According to r2SCAN+rVV10, the band of the Si-O stretch of OH bonded to Si (mixed with the motion of the slab's own bonds; the higher in wavenumber of 2 such; 2 modes per cell) at the reacting site after the step O-SiMe3* + AlMe3 → O-AlMe2* + SiMe4 (earlier: SiMe3(NMe2) binds at O-H and loses NMe2 as HNMe2) on (101) surface of α-cristobalite SiO₂ with 4.9 Q³ silanols/nm² (1.6 nm² cell) (remark: the product may have lower forms) has a bond length averaged over the stretching bonds of 1.618 angstrom, a longitudinal Cartesian force constant between the bonded atoms of 28.3 eV/Å² and a proportion of the band due to the named motion of 69 %.
At the DD-RSH-CAM level, the carbon interstitial (Cᵢ) in rock-salt PbSe (Fm3̄m) (remark: a lower state may be missing; a charge may not be stable; a further charge may be stable; this method missed its lab check) shows a highest stable charge state of 2 e and a lowest stable charge state of -2 e.
At the r²SCAN level, the F_O defect in a-In-Zn-O (In/Zn = 5/1) (at an O site originally bonded to In at 2.04 Å, In at 2.11 Å, In at 2.15 Å) (remark: a learned potential made the glass; not checked against measurements; one site in one model) shows a Fermi level, counted upwards from the conduction band minimum, at which the ion takes two electrons and parts into a neutral O vacancy and a distant ion (charge +1) of 1.15 eV.
At the DD-RSH-CAM level, platinum replacing aluminum (Pt_{Al}) in luzonite Ga₀.₇₅Al₀.₂₅As (an ordered alloy) (remark: a lower state may be missing) shows a ZPL (e⁻ capture at q = 0) of 1.05 eV, a Franck–Condon shift for electron capture at charge 0 of 0.17 eV, a mean phonon energy of the q → q − 1 electron-capture transition with q = 0 of 20 meV, a lower bound on the Huang–Rhys factor S for electron capture in charge state 0 of 8.4, a classical CC-diagram barrier to nonradiative electron trapping by a defect of charge 0 of 1.11 eV and an Eem (radiative e⁻ capture, initial charge 0) of 0.88 eV.
According to HSE, the hydrogen interstitial next to vanadium replacing silicon in 4H-CSi (P6₃mc) (4H polytype, charge -2, spin 1, on the quasi-cubic site of Si, about Cs symmetry, nucleus: Si with 4 C at 1.82 to 1.91 Å, 3.08 Å from the atom with the most spin, mean of 2 alike) (remark: the isotropic part lacks core polarization) has a ²⁹Si isotropic hyperfine coupling constant of -14.4 MHz and an anisotropic part b of the silicon-29 hyperfine interaction (where A∥ = a + 2b) of -0.84 MHz.
According to HSE, Mg on B's site next to a vacancy of N in BN (F-43m) (charge -1, spin 1/2, about Cs symmetry, nucleus: B with 4 N at 1.56 Å, 2.46 Å from the atom with the most spin) (remark: in a test radical the isotropic part was over 25% off the all-electron value) has a boron-11 hyperfine tensor eigenvalue closest to zero of 11.6 MHz, a principal ¹¹B hyperfine coupling constant with the second-largest absolute value of 12.4 MHz, a largest-magnitude principal value of the ¹¹B hyperfine tensor of 15.9 MHz and a core-polarization contribution to the ¹¹B isotropic hyperfine coupling constant of -0.91 MHz.
According to r2SCAN-D4//ωB97X-D3(BJ), the gas-phase ligand exchange Hf(N(CH3)2)3Cp + AlCl3 → Hf(N(CH3)2)3Cl + AlCpCl2 (remark: not checked against measurements; the saddle lies below the separated products) has an enthalpic barrier at 298 K from infinitely separated reactants along the singlet reaction path of -57.6 kJ/mol.
At the r²SCAN level, wurtzite CdS (P6₃mc) containing 1.2×10²¹ cm⁻³ of I on the S site (6.25% substitution) (periodic array of neutral dopants, at the undoped r2SCAN+rVV10 lattice, no spin-orbit coupling) (remark: not checked against measurements) shows a free-electron density normalized to the dopant density (n/N_dop) of 1.
According to r²SCAN, a Zn atom (bonded to 4 O; 3.77 Å from the defect) at an O vacancy holding two H (charge +2; as one H on metal and a hydroxyl; the missing O was bonded to 1 Ga and 2 Zn; nearest metals Ga at 1.7 Å, Zn at 2.1 Å, Zn at 2.1 Å, Zn at 2.9 Å and Zn at 3.8 Å) in amorphous gallium-zinc oxide (1:1 Ga:Zn) (remark: not checked against measurements; a learned potential made the glass; without the cell's charged background, about 0.2 eV higher per unit of positive charge; with the core hole its sign may differ) has an initial-state zinc 1s core-electron binding energy minus its mean value in the film without defects of -0.10 eV and an initial-state Zn 1s core-level binding energy shift relative to the same atom in the defect-free structure of 0.08 eV.
According to harmonic transition-state theory on r2SCAN+rVV10//rev-vdW-DF2, the reaction Rh(acac)(CO)2* → Rh(acac)(CO)* + CO* on Rh(111) precovered with 7.6 CO per nm² (1.57 nm² cell, acac: acetylacetonate) (remark: the same calculation in rev-vdW-DF2 missed its lab check on clean surfaces' barriers; the slab's lower magnetic state isn't used; may be too fast, as any rise to the separated fragments isn't counted) has a log10(k1/s⁻¹), forward step, T = 200 °C of 10.4, a log10(k1/s⁻¹), forward step, T = 300 °C of 10.9, a log10(k1/s⁻¹), forward step, T = 400 °C of 11.3 and a log10 of the reactive uptake coefficient at 300 °C, excluding site blocking by the layer of 0.0.
At the binary-encounter-Bethe (BEB) theory on Hartree-Fock orbitals with an ωB97M-V threshold level, gaseous Sn(tBu) (name: (tert-butyl)tin) (remark: this method missed its lab check) shows a maximum total electron-impact ionization cross section of 15.7 Å².
According to HSE06 on r2SCAN geometries, an O atom (bonded to 3 Ga; 2.79 Å from the defect) (the lower in coupling of 2 such) at an O vacancy holding one H (charge +1; as H on metal; the missing O was bonded to 3 Ga; nearest metals Ga at 1.9 Å, Ga at 2.2 Å, Ga at 2.2 Å, Ga at 3.2 Å and Ga at 3.4 Å) in glassy Ga₂O₃ (remark: such values missed their lab check; a learned potential made the glass) has a NQCC C_Q for ¹⁷O of 4.78 MHz.
According to r²SCAN, potassium diffusion by exchange with a vacancy in cubic CoSi₂ (Fm3̄m) (on Si's site, paired with a vacancy of Si) (remark: not checked against measurements; an upper bound; activation energies built on it missed their lab check) has a migration barrier in all three dimensions of 3.58 eV.
At the PBEsol on HSE06 geometries level, tungsten replacing gallium (W_{Ga}) in hexagonal GaN (charge +1, spin 1, about C3v symmetry, nucleus: Ga with 4 N at 1.93 to 1.98 Å, 3.24 Å from the atom with the most spin, mean of 6 alike) (remark: the isotropic part lacks core polarization) shows an isotropic hf interaction constant a of ⁶⁹Ga of 70.5 MHz and an axial hyperfine coupling constant b of ⁶⁹Ga (with A∥ = a + 2b) of 2.80 MHz.
At the ωB97M-V/SMD//B3LYP-D4 level, Zn–Se bond cleavage in Zn(OH)(H₂O)₂-SeH (a cluster model of ZnSe) by H₃PO₄ in aqueous solution (3 further explicit waters, etchant at 1 mol/L, a path on which the metal first binds the new group) (remark: this method missed its lab check; includes the metal's uptake of water; the metal may hold too few waters) shows a G_rel of the reactant complex (RC) at 25 °C, with the infinitely separated reactants set to zero of -40.5 kJ/mol, a free energy of the Zn–O bond-forming transition state TS1 relative to the isolated reactants at 25 °C of -23.8 kJ/mol, a relative Gibbs energy ΔG of the intermediate (bond uncleaved, incoming non-water group bound to the metal, 25 °C, separated reactants as zero) of -53.5 kJ/mol, a Gibbs free energy of TS2 (Zn–Se bond cleavage) relative to the separated reactants at 25 °C of -6.4 kJ/mol and a relative Gibbs energy of the post-reaction complex (25 °C, separated reactants as zero) of -25.3 kJ/mol.
At the r2SCAN ΔSCF on r2SCAN+rVV10 geometries level, a C atom (in C2H5S; bonded to 2 H, C and S) of reacted EtSH (split into C2H5S (on La) and H (on O)) on bare hexagonal La2O3(0001) (coverage 0.83 per nm²) (remark: its lab check passed, but had no case like this; other products may be lower; a little less sure, as it converged slowly) shows a C 1s binding energy (referenced to the vacuum level of the adsorbate-free surface, calibrated to one measured line) of 289.50 eV.